{"compound": "aqueous [MoF3(OH)3]²⁻", "system": "octahedral, triplet", "method": "B3LYP-D4/C-PCM with no outer waters", "remark": "a species may have a lower form", "shortest molybdenum–fluorine bond length [Å]": 2.013, "maximum bond length r_max(Mo–F) [Å]": 2.060, "d_min(Mo–OH) [Å]": 1.965, "maximum Mo–OH bond distance [Å]": 2.059}